DFT results

crystal & symmetry & system & theory & remark & result \\
\hline
(111) surface of Pca2_1 Hf0.5Zr0.5O2 & - & polar axis c, with water at a chemical potential of -1.0 eV from a free molecule's energy at 0 K, lowest termination found, mean of both sides, with H⁺ taken off on the polarization's positive face and H⁺ added on its negative one & r2SCAN+rVV10 & not checked against measurements & water coverage 8.8 H2O per nm² \\
HCl/AlN(10-10) (4.3 molecules nm⁻² adsorbed on the clean surface) & - & removal of one surface atom as AlCl3(g), cell area 0.93 nm² & HSE06//r2SCAN+rVV10 & not checked against measurements; an upper bound & E_rem, lowest value among the sites found, any ligands sourced from the surface 6.66 eV \\
bixbyite indium oxide & Ia-3 & point defect Li_i, N_defect = 1e20 cm^-3, charge state +1, free-carrier scattering omitted & r2SCAN + T-matrix and Boltzmann transport & this method missed its lab check on dopants that give free carriers; the defect's scattering is probably a little low & lattice thermal conductivity κL at 300 K with the defect modeled as a massless force-constant perturbation 12.6 W m-1 K-1 \\
diamond cubic silicon & - & Te_Si–F_i complex, ground-state configuration in each charge state & r²SCAN & - & relaxation volume ΔV_rel of the 0 charge state 20.4 Å³ \\
non-crystalline In–Ga–Zn oxide with [In]:[Ga]:[Zn] = 1:3:6 & - & O atom (neighbours Ga at 1.90 Å (which has 5 O), Zn at 1.91 Å (4 O), Zn at 2.01 Å (5 O), Zn at 2.22 Å (4 O)), no defects, quench #4 & r2SCAN ΔSCF & not checked against measurements; a learned potential made the glass & O 1s core-level binding energy shift relative to the O average in the defect-free film 0.04 eV \\
substrate-free ZrO2 film with a thickness of 6 cation layers, cut parallel to the (111) plane of the polar Pca21 crystal & - & uncapped clean surfaces, c-axis polar & PBEsol on r2SCAN+rVV10 geometries & not checked against measurements; includes the effect of the field from its faces' net charge & surface excess energy per unit area relative to the parent crystal, averaged over both sides 1.319 J/m²; energy with respect to the bulk monoclinic (P21/c) phase 366.3 meV per cation \\
gaseous HfCl3(OSiMe3) & - & name: trichloro(trimethylsiloxo)hafnium & binary-encounter-Bethe (BEB) theory on Hartree-Fock orbitals with an ωB97M-V threshold & not checked against measurements; Hartree-Fock's electronic state may differ from DFT's & Maxwellian electron-impact ionization rate coefficient at Te = 2 eV 3.3e-16 m³/s; Maxwellian electron-impact ionization rate coefficient at Te = 3 eV 3.5e-15 m³/s; Maxwellian electron-impact ionization rate coefficient at Te = 5 eV 2.7e-14 m³/s; Maxwellian electron-impact ionization rate coefficient at Te = 10 eV 1.6e-13 m³/s \\
amorphous InGaZnO4 of low density (5.24 g/cm³) & - & O atom (of a hydroxyl; neighbours Zn at 2.03 Å (which has 4 O), Zn at 2.11 Å (4 O), Zn at 2.12 Å (4 O); H at 0.971 Å; 0.97 Å from the defect) at interstitial H (charge +1; as a hydroxyl; nearest metals Zn at 2.5 Å, Zn at 2.6 Å, Zn at 2.6 Å, In at 2.7 Å and In at 3.2 Å) & r²SCAN & not checked against measurements; a learned potential made the glass; includes a lasting rearrangement of the glass; without the cell's charged background, about 0.2 eV higher per unit of positive charge; with the core hole its sign may differ & initial-state oxygen 1s core-electron binding energy minus its mean value in the film without defects 0.77 eV; ΔEB(O 1s, initial state) with respect to the same site in the defect-free cell 0.80 eV \\
3C-silicon carbide & - & point defect Cl_C, 3C polytype, charge +2, spin 1/2, about Td symmetry, nucleus: C with 4 Si at 1.88 to 1.89 Å, 3.27 Å from the atom with the most spin, mean of 12 alike & DD-PBE0 on HSE06 geometries & the cell is far too small for this state & ¹³C Fermi contact term a 2.84 MHz; axial component b of the carbon-13 hyperfine tensor (A∥ = a + 2b) -0.02 MHz; N↑ − N↓ in the atom's Voronoi cell 0.003 electrons \\
N on O's site in amorphous In-Ga-Zn oxide (In:Ga:Zn = 1:3:2) & - & at an O site originally bonded to Ga at 1.82 Å, Ga at 1.88 Å, Zn at 1.94 Å & HISS & a learned potential made the glass; not checked against measurements, and a related check on crystals missed; one site in one model & Ec − ε(-1/+1) 1.61 eV; ε(-1/+1) − Ev 2.07 eV \\
elementary step CHCCHCHCC* → CHCCH* + CHCC* on Si-terminated IrSi(011) (b < a < c setting) & - & - & harmonic transition-state theory on r2SCAN+rVV10//rev-vdW-DF2 & the same calculation in rev-vdW-DF2 missed its lab check on barriers & decadic logarithm of the forward rate coefficient in s⁻¹ at 200 °C -7.2; decadic logarithm of the forward rate coefficient in s⁻¹ at 300 °C -3.5; decadic logarithm of the forward rate coefficient in s⁻¹ at 400 °C -0.9; log10 of the backward rate constant in site⁻¹ s⁻¹ at 300 °C and unit coverages 2.7 \\
pair of neutral Cr and Tl atoms in vacuum & - & lowest-lying state found, unrestricted orbitals & scalar-relativistic ωB97M-V & unlike r2SCAN's & number of unpaired electrons (nα − nβ) at r = 1.1 Å 1; number of unpaired electrons (nα − nβ) at r = 1.2 Å 3; number of unpaired electrons (nα − nβ) at r = 1.6 Å 3 \\
wurtzite cadmium selenide & P6_3mc & point defect Cr_Cd & r2SCAN+rVV10 & - & shortest Cr–Se separation, defect charge +1 2.44 angstrom; chromium displacement from the lattice site in the +1 charge state 0.07 angstrom; shortest Cr–Se separation, defect charge 0 2.52 angstrom; chromium displacement from the lattice site in the 0 charge state 0.03 angstrom \\
Rh & Fm-3m & F trapped at a vacancy, vacancies in equilibrium, under 1 bar each of HF and H2, if no compound forms & PBEsol on rescaled r2SCAN geometries & not checked against measurements & base-10 logarithm of the solid solubility of fluorine at 100 °C in atoms per matrix atom -60.6; base-10 logarithm of the solid solubility of fluorine at 400 °C in atoms per matrix atom -34.7; base-10 logarithm of the solid solubility of fluorine at 800 °C in atoms per matrix atom -22.6 \\
ZB gallium arsenide & - & point defect Ru_i & r2SCAN with HSE06 band edges & a lower state may be missing; a further charge may be stable; a charge may not be stable & upper limit of the stable charge-state range 2 e \\
the gas-phase dissociation HOBr → BrO + H & - & - & B2GP-PLYP-D3(BJ)//ωB97X-D3(BJ) & not checked against measurements & ΔE_diss(0 K) 4.09 eV \\